## amorphous SiO2 with 4.1 OH groups/nm², C atom (in a molecule with no bond to the surface; bonded to 3 H and C) of intact adsorbed acetic acid, 0.69 nm⁻² coverage
HSE06 ΔSCF on r2SCAN+rVV10 geometries results
remark: not checked against measurements; one small patch, and a learned potential made the glass; the surface is metastable, as it has a lower form
C 1s XPS chemical shift referenced to the C atom bonded to C and 3 H in the free AcOH molecule: -0.42 eV